LiSrPuCl$_{6}$ in P$\bar{3}$1c, No. 163 | r²SCAN+rVV10 | heat of formation: -2.51 eV per atom
Ba2As2S5 in Pca21 | r²SCAN+rVV10 | heat of formation: -1.31 eV per atom
BiPtTe in Pmn2$_{1}$, No. 31 | r²SCAN+rVV10 | heat of formation: -0.35 eV per atom
ZrNiAl$_{5}$ in P4/mmm, No. 123 | r2SCAN meta-GGA | heat of formation: -0.51 eV per atom
Rb$_{3}$CdF$_{6}$ in P2$_{1}$/c, No. 14 | r2SCAN meta-GGA | heat of formation: -2.52 eV per atom
LiZr3Se6 in P-3m1 | r²SCAN+rVV10 | heat of formation: -1.57 eV per atom
LiPuVF6 in P-31c | r²SCAN+U | heat of formation: -3.52 eV per atom
Rb$_{2}$CO$_{3}$ in P2$_{1}$/c, No. 14 | r2SCAN meta-GGA | heat of formation: -1.89 eV per atom; vs experimental value: formation enthalpy = -1179 kJ/mol, or -2.037 eV/atom (298 K)
YTaAl in P4/nmm, No. 129 | r2SCAN meta-GGA | heat of formation: -0.24 eV per atom
AgMgSnSe4 in Imma | r²SCAN+rVV10 | heat of formation: -0.55 eV per atom
FrF$_{5}$ in C2/c, No. 15 | r2SCAN meta-GGA | heat of formation: -0.99 eV per atom
Mn$_{2}$Fe$_{2}$NiIrGa$_{2}$ in P$\bar{4}$m2, No. 115 | r2SCAN meta-GGA | heat of formation: -0.23 eV per atom
C$_{15}$H$_{15}$N$_{5}$O$_{3}$Zn in P$\bar{1}$, No. 2 | r²SCAN+rVV10 | heat of formation: -0.22 eV per atom
Na$_{2}$RhO$_{3}$ in C2/m, No. 12 | r2SCAN meta-GGA | heat of formation: -1.41 eV per atom
Rb$_{4}$Cu$_{3}$Br$_{10}$ in I4/mmm, No. 139 | r²SCAN+U+rVV10 | heat of formation: -1.17 eV per atom
AcTl$_{3}$ in Pm$\bar{3}$m, No. 221 | r2SCAN meta-GGA | heat of formation: -0.38 eV per atom
Cu$_{2}$MgSnTe$_{4}$ in Pmn2$_{1}$, No. 31 | r²SCAN+rVV10 | heat of formation: -0.35 eV per atom
Rb$_{2}$SeS$_{3}$ in C2/c, No. 15 | r²SCAN+rVV10 | heat of formation: -0.78 eV per atom
V8W in I4/mmm | r2SCAN meta-GGA | heat of formation: -0.02 eV per atom
FeCm$_{2}$SbO$_{7}$ in Imma, No. 74 | r²SCAN+U | heat of formation: -2.64 eV per atom
YbNiGa in Pnma, No. 62 | r2SCAN meta-GGA | heat of formation: -0.56 eV per atom
Ti$_{6}$CoN in P$\bar{1}$, No. 2 | r2SCAN meta-GGA | heat of formation: -0.56 eV per atom
Ba3Pb2PaO9 in P-3m1 | r2SCAN meta-GGA | heat of formation: -2.56 eV per atom
C$_{12}$H$_{24}$CuN$_{10}$O$_{8}$ in P$\bar{1}$, No. 2 | r²SCAN+rVV10 | heat of formation: -0.39 eV per atom
La$_{2}$Au in Pnma, No. 62 | r2SCAN meta-GGA | heat of formation: -0.63 eV per atom
Fe$_{2}$Pd$_{8}$Au in Immm, No. 71 | r2SCAN meta-GGA | heat of formation: -0.08 eV per atom
Mg2Sb in C2/m | r2SCAN meta-GGA | heat of formation: -0.29 eV per atom
Na$_{3}$Tl$_{3}$CrBr$_{8}$ in C2/m, No. 12 | r²SCAN+U+rVV10 | heat of formation: -1.25 eV per atom
TlCuTe in P-6m2 | r²SCAN+rVV10 | heat of formation: -0.17 eV per atom
YMg6Ni6 in Immm | r2SCAN meta-GGA | heat of formation: -0.13 eV per atom
La$_{3}$Au$_{3}$Bi$_{4}$ in I$\bar{4}$3d, No. 220 | r²SCAN+rVV10 | heat of formation: -0.95 eV per atom
Ti4VMn in C2/m | r2SCAN meta-GGA | heat of formation: 0.01 eV per atom